{"compound": "In2GaBNP3", "space_group": "P1", "system": "-1% biaxial strain in the (010) plane", "method": "evGW@r2SCAN", "theoretical energy band gap [eV]": 0.68}
{"compound": "Cr2PdTe6", "space_group": "P-31m", "system": "-0.5% uniaxial strain along [11-20]", "method": "OFR2", "theoretical energy band gap [eV]": 0.00}